Calculated properties

| crystal | case | theory | remark | result |
|---|---|---|---|---|
| amorphous SiO$_{2}$ with a surface OH density of 4.1 nm⁻² | band of the antisymmetric Si-O stretch of O bonded to two Si (mixed with the bend of OH bonded to Si; one mode per cell) at the reacting site before the step O-H* + O-SiMe2(NMe2)* → (O)2SiMe2* + HNMe2 (earlier: SiMe2(NMe2)2 binds at O-H and loses NMe2 as HNMe2), 1.5 nm² per periodic cell | DFT-PBEsol | one small patch, and a learned potential made the glass | mean length of the stretching bonds 1.649 Å |
| (001) face of silicon (2×1 structure, rest of the surface covered with H) | band of the Si-B stretch of BH2 bonded to Ge and Si (mixed with the skeletal bend at Ge bonded to B and two Si; motion of the slab's own bonds; one mode per cell) at the reacting site after the step BH3(g) → BH2* + H* (at the two atoms of one dimer (bare Si and bare Ge)), 2.4 nm² per periodic cell | r2SCAN+rVV10 | the product may have lower forms | mean length of the stretching bonds 2.082 Å; Cartesian force constant between the bond's two atoms (along the bond) 5.3 eV/Å²; share of the named motion in the band 62 % |